formula; system; functional; remark; binding energy to a neighbouring Pd vacancy (positive if they attract) [eV]
substitutional Pt on the Pd site in amorphous Pd₇₈Cu₆Si₁₆; mean over sites; RPBE on r2SCAN geometries; "not checked against measurements; a learned potential made the glass; sites were chosen for an easy hop of the host's atom"; 0.01